HSE06 predicts that Li2CuGaSb2 (P-4m2) has a ρ of 5.43 g/cm³ and a signed distance to the hull of all other phases (positive above) of 17 meV/atom.
PBEsol gives zirconium ruthenium silicide (ZrRuSi) (P-62m) a ρ of 7.83 g/cm³ and a DOS at the Fermi level of 0.44 per eV per atom.